First-principles data

PbCaFeN2 (C2/m)
functional: BEEF-vdW
density of electronic states g(E) within roughly 0.2 eV on either side of the Fermi level: 0.392 states/eV per atom
spin polarization near EF: 25.69 %
maximum atom-resolved spin moment: 1.505 Bohr magnetons

C4H9NO4Se (#7), pressure: 3 GPa
functional: r2SCAN+D3(BJ)-ATM
directionally averaged hole effective mass (harmonic mean): 1.542 m0

Cu4NiSr (#187)
functional: PET-OMat-S (machine-learned potential)
incompressibility: 89 GPa

PdNiLi2Cs2Se4 (#25)
functional: AM05+U
directionally averaged hole effective mass (harmonic mean): 0.961 m0

GaIn5P3Sb3 (#156), +2.4% [0001] uniaxial strain
functional: r²SCAN
calculated Eg: 0.00 eV

NbHfBa2O6 (#225), (111) biaxial strain, ε = +2%
functional: r²SCAN
volume: 14.4 A^3/atom

CrVCo4Al2 (R-3m)
functional: GGA-PBEsol
theoretical density: 7.174 g/cm^3
mean distance to the closest neighbouring atom: 2.431 Å
a-axis length: 4.007 Å
unit-cell parameter c: 19.61 Å
average distance from the V site to its 8 nearest neighbors: 2.436 Å

PbZnSe2 (I-42d)
functional: optPBE-vdW
directionally averaged hole effective mass (harmonic mean): 0.980 m0

vacancy-ordered double perovskite Rb2SeBr6 (Fm-3m), +2.4% uniaxial strain along [111], other dimensions held
functional: HSE
calculated Eg: 2.72 eV

Fe2Mn (#63)
functional: r²SCAN
volume: 10.0 A^3/atom

SrHg4As2 (#166)
functional: PET-MAD-S 1.6 (machine-learned potential)
single-crystal elastic constant C11: 48.27 GPa
single-crystal elastic constant C12: 55.61 GPa
single-crystal elastic constant C13: 30.92 GPa
single-crystal elastic constant C33: 59.45 GPa
single-crystal elastic constant C44: 6.26 GPa

Ti4B2SnPb (P2/m)
functional: HSE
density of electronic states g(E) within roughly 0.2 eV on either side of the Fermi level: 0.219 states/eV per atom
shear modulus (VRH average): 75.53 GPa
Young's modulus (Voigt–Reuss–Hill average): 187.0 GPa
Poisson's ratio (Hill): 0.238
longitudinal sound velocity vl (polycrystalline): 5.634 km s⁻¹
polycrystalline transverse sound velocity: 3.304 km s⁻¹

Ni5Pd3 (#123)
functional: WC
total magnetic moment per atom: 0.54 Bohr magnetons per atom

Pb3Zn4SiAs8 (#5)
functional: r²SCAN
average distance from the Pb site to its 4 nearest neighbors: 2.735 Å

ordered Mg0.5Hg0.5SiP2 (#82)
functional: HSE
remark: doubtful: it includes the strain energy of another functional's geometry
ΔEf: -0.32 eV per atom

C6H18I2N2Pd (C2/m)
functional: r2SCAN+rVV10
ΔEf: -0.29 eV per atom

Ni4In3Sn2Sb (P3m1), -1.2% biaxial strain in the (0001) plane
functional: r2SCAN-L
density of electronic states g(E) within roughly 0.2 eV on either side of the Fermi level: 0.379 states/eV per atom

In4Co6NiAu (#156)
functional: MACE-MPA-0 (machine-learned potential)
shear modulus (VRH average): 26.32 GPa
Young's modulus (Voigt–Reuss–Hill average): 73.77 GPa
single-crystal elastic constant C11: 202.3 GPa
single-crystal elastic constant C12: 101.5 GPa
single-crystal elastic constant C13: 86.17 GPa
single-crystal elastic constant C33: 177.4 GPa

Mo4TiSTe9 (Cm)
functional: HISS
calculated Eg: 0.00 eV

PbGe2SeTe2 (#71)
functional: optB88-vdW
remark: doubtful
me*: 0.13 m0

Cd3STe2 (#44)
functional: PET-OMat-S (machine-learned potential)
incompressibility: 40 GPa

C6H16Al2Cl4N2 (P-1), at 1.5 GPa
functional: GLLB-SC
directionally averaged hole effective mass (harmonic mean): 3.001 m0

SnMgO3 (#155)
functional: r²SCAN
me*: 0.29 m0

zinc-blende AlN, pressure: 12 GPa
functional: DD-PBE0
calculated Eg: 5.10 eV
observed: AlN (zincblende, F-43m) at ambient pressure: band gap = 5.34 eV

Ti3Te4 (#166)
functional: r2SCAN+rVV10
volume: 25.8 A^3/atom

Cu5AgNi2 (#25)
functional: PET-OMat-S (machine-learned potential)
volume: 12.2 A^3/atom

Ta2NdNaO6 (#225)
functional: GGA-PBEsol
volume: 12.6 A^3/atom

SnHf3 (#194)
functional: r²SCAN
density of electronic states g(E) within roughly 0.2 eV on either side of the Fermi level: 0.701 states/eV per atom

ThNa2P2 (#164)
functional: GGA-PBEsol
static dielectric constant: 21.4

μ-Co6Nb7, pressure: 16 GPa
functional: BEEF-vdW
density of electronic states g(E) within roughly 0.4 eV on either side of the Fermi level: 1.006 states/eV per atom

Ga2TeSe (P-6m2)
functional: r2SCAN+D3(BJ)
remark: without LO-TO splitting
highest-frequency Γ mode without LO–TO splitting: 301 cm-1

AlPdAg2Sc4 (#166)
functional: SevenNet-0 (machine-learned potential)
remark: without LO-TO splitting
highest-frequency Γ mode without LO–TO splitting: 210 cm-1